Simulation summary

With HSE06, we obtain for MnCaSrSeO6 (space group I-4, no. 82) (remark: not the ground state; doubtful: the cell and its end members may not have kept one structure) a ΔE_mix vs. I4/m Sr2MnSeO6 and I4/m Ca2MnSeO6 of 7.737 meV per atom.